formula, case, functional, remark, result
"SiO2 (amorphous, dried, strained and exposed Si, free OH: 1.4/nm²)", "I atom (in HI2Si; bonded to Si; one of 2 alike) of reacted SiH2I2 (split into HI2Si (on O) and H (on Si)), adsorbate coverage of 0.69 per nm²", HSE06 ΔSCF on r2SCAN+rVV10 geometries, "not checked against measurements; one small patch, and a learned potential made the glass; the surface is metastable, as it has a lower form; other products may be lower", I 3d5/2 binding energy shift relative to I bonded to Si in gas-phase SiH2I2 -0.65 eV
β-Si3N4(0001) with 6.0 NH2 and 6.0 NH per nm², "I atom (bonded to Hf; accepting 2 H bonds from N; one of 4 alike) of intact adsorbed HfI4, coverage 0.67 per nm²", r2SCAN ΔSCF on r2SCAN+rVV10 geometries, not checked against measurements, I 3d5/2 binding energy shift relative to I bonded to Hf in gas-phase HfI4 -2.89 eV; initial-state I 3d5/2 chemical shift referenced to Hf-bonded I in the free HfI4 molecule -1.96 eV; final-state term of ΔBE(I 3d5/2) vs. gas-phase HfI4 (reference I bonded to Hf) -0.93 eV
Ir(111) surface with a 1/4 ML (2×2) oxygen overlayer in fcc hollow sites, "I atom (in HISi; bonded to Si, and to Ir of the surface) of reacted SiH2I2 (split into HISi (on Ir and O), OH (with O from the slab, with no bond to the surface) and I (on Ir)), adsorbate coverage of 0.98 per nm²", RPBE ΔSCF on r2SCAN+rVV10 geometries, not checked against measurements; other products may be lower, "chemical shift of the iodine 3d5/2 binding energy relative to iodine bonded to silicon in SiH2I2 vapour, corrected by adding the work function of the adsorbate-free surface -1.67 eV"
distorted cubic TaN(100) without adsorbates, "I atom (bonded to Ta of the surface) of reacted SiH2I2 (split into H2ISi (on Ta) and I (on Ta)), adsorbate coverage of 0.65 per nm²", PBEsol ΔSCF on r2SCAN+rVV10 geometries, "not checked against measurements; the thin slab distorts; the surface is metastable, as it has a lower form; the slab is probably too thin, so it may be 0.4 eV off; other products may be lower", "chemical shift of the iodine 3d5/2 binding energy relative to iodine bonded to silicon in SiH2I2 vapour, corrected by adding the work function of the adsorbate-free surface -3.65 eV"
Si(100)-(2×1):H with H–Si–Si–H dimers, "I atom (in HfI3; bonded to Hf; one of 3 alike) of the adsorbed product of the step Si-H* + HfI4 → Si-HfI3* + HI, adsorbate coverage of 0.85 per nm²", HSE06 ΔSCF on r2SCAN+rVV10 geometries, not checked against measurements; the product may have lower forms, I 3d5/2 binding energy shift relative to I bonded to Hf in gas-phase HfI4 -1.31 eV
clean Ru(0001) surface, "I atom (bonded to 3 Ru of the surface) of reacted TiI4 (split into I3Ti (on Ru) and I (on Ru)), adsorbate coverage of 0.99 per nm²", RPBE ΔSCF on r2SCAN+rVV10 geometries, not checked against measurements; other products may be lower, "core-level I 3d5/2 binding-energy shift (relative to I bonded to Ti in gaseous titanium tetraiodide, after adding the adsorbate-free surface's work function) -1.14 eV"
amorphous Al2O3 with 7.2 OH per nm², "I atom (no bond to the surface; accepting 3 H bonds from O) of reacted SiI4 (split into I3Si (on O) and I (with no bond to the surface)), coverage 0.90 per nm²", HSE06 ΔSCF on r2SCAN+rVV10 geometries, "not checked against measurements; one small patch, and a learned potential made the glass; the surface is metastable, as it has a lower form; other products may be lower", I 3d5/2 binding energy shift relative to I bonded to Si in gas-phase SiI4 -2.94 eV
pristine RuAl(110), "I atom (bonded to 2 Ru of the surface) of reacted HI (split into I (on Ru) and H (on Ru)), adsorbate coverage of 1.00 per nm²", r2SCAN ΔSCF on r2SCAN+rVV10 geometries, not checked against measurements; other products may be lower, "chemical shift of the iodine 3d5/2 binding energy relative to iodine bonded to hydrogen in HI vapour, corrected by adding the work function of the adsorbate-free surface -3.31 eV; I 3d5/2 initial-state shift vs. H-bound I in HI(g), adsorbate-free surface work function added 0.51 eV; electronic relaxation part of the work-function-corrected iodine 3d5/2 XPS shift vs. I attached to H in HI vapour (Φ of the adsorbate-free surface added) -3.82 eV"
bare TiSi2 (001) substrate (C54 phase), "I atom (bonded to Hf, and to Ti of the surface; one of 4 alike) of intact adsorbed HfI4, adsorbate coverage of 0.64 per nm²", PBEsol ΔSCF on r2SCAN+rVV10 geometries, "not checked against measurements; the thin slab distorts; the surface is metastable, as it has a lower form", "chemical shift of the iodine 3d5/2 binding energy relative to iodine bonded to hafnium in HfI4 vapour, corrected by adding the work function of the adsorbate-free surface -2.68 eV"
clean Cu(111) surface, "I atom (bonded to 4 F, and to Cu of the surface) of intact adsorbed IF5, adsorbate coverage of 1.14 per nm²", r2SCAN ΔSCF on r2SCAN+rVV10 geometries, "not checked against measurements; partly dissociated, with a bond stretched by over 18%", "iodine 3d5/2 core-electron binding energy shift (ΔCEBE) from I bonded to 5 F in gaseous IF5, after addition of the work function of the surface without adsorbate -6.13 eV; initial-state contribution to ΔCEBE(I 3d5/2) w.r.t. I bonded to 5 F in an isolated IF5 molecule, with the work function φ of the adsorbate-free slab added -2.31 eV; core-hole relaxation component of the iodine 3d5/2 binding energy shift relative to I bonded to 5 F in an isolated IF5 molecule, vacuum-aligned by adding the work function of the adsorbate-free slab -3.82 eV"
pristine NiAl(110), "I atom (bonded to Ti, and to Al of the surface; one of 2 alike) of intact adsorbed TiI4, adsorbate coverage of 1.08 per nm²", r2SCAN ΔSCF on r2SCAN+rVV10 geometries, "not checked against measurements; at best metastable, as a reacted form is lower", "core-level I 3d5/2 binding-energy shift (relative to I bonded to Ti in gaseous titanium tetraiodide, after adding the adsorbate-free surface's work function) -1.90 eV; initial-state part of the I 3d5/2 shift (relative to I bonded to Ti in gaseous titanium tetraiodide, after adding the adsorbate-free surface's work function) 0.19 eV; final-state (screening) part of the I 3d5/2 shift (relative to I bonded to Ti in gaseous titanium tetraiodide, after adding the adsorbate-free surface's work function) -2.09 eV"
p(2×2) asymmetric-dimer phase of clean Si0.5Ge0.5(100), "I atom (in H2ISi; bonded to Si, and to Si of the surface) of reacted SiH2I2 (split into H2ISi (on Ge and Si) and I (on Si)), adsorbate coverage of 0.82 per nm²", PBEsol ΔSCF on r2SCAN+rVV10 geometries, not checked against measurements; one random arrangement of the alloy; other products may be lower, I 3d5/2 binding energy shift relative to I bonded to Si in gas-phase SiH2I2 -1.08 eV
"Mo(110)-(2×1)-O (θ = 1/2, 3-fold hollow sites)", "I atom (bonded to Hf, and to 3 Mo of the surface) of intact adsorbed HfI4, adsorbate coverage of 0.89 per nm²", RPBE ΔSCF on r2SCAN+rVV10 geometries, not checked against measurements, "chemical shift of the iodine 3d5/2 binding energy relative to iodine bonded to hafnium in HfI4 vapour, corrected by adding the work function of the adsorbate-free surface -1.47 eV"
OH/4H-SiC(0001) (1 OH on every top-layer Si), "I atom (bonded to Hf; one of 4 alike) of intact adsorbed HfI4, adsorbate coverage of 1.02 per nm²", HSE06 ΔSCF on r2SCAN+rVV10 geometries, not checked against measurements; an idealized termination, I 3d5/2 binding energy shift relative to I bonded to Hf in gas-phase HfI4 -3.14 eV
"hydroxylated monoclinic HfO2(-111) surface (2.3 terminal OH/nm², 2.3 bridging OH/nm²)", "I atom (in HHfI2O; bonded to Hf) of the adsorbed product of the step O-HfI3* + H2O → O-HfI2(OH)* + HI (earlier: HfI4 binds at O-H and loses I as HI), adsorbate coverage of 0.76 per nm²", HSE06 ΔSCF on r2SCAN+rVV10 geometries, not checked against measurements; the product may have lower forms, I 3d5/2 binding energy shift relative to I bonded to Hf in gas-phase HfI4 -1.93 eV
bare Rh(111), "I atom (bonded to 3 Rh of the surface; one of 2 alike) of reacted SiH2I2 (split into SiH (on Rh), H (on Rh) and 2 × I (on Rh)), coverage 1.01 per nm²", PBEsol ΔSCF on r2SCAN+rVV10 geometries, not checked against measurements; other products may be lower, "chemical shift of the iodine 3d5/2 binding energy relative to iodine bonded to silicon in SiH2I2 vapour, corrected by adding the work function of the adsorbate-free surface -1.57 eV"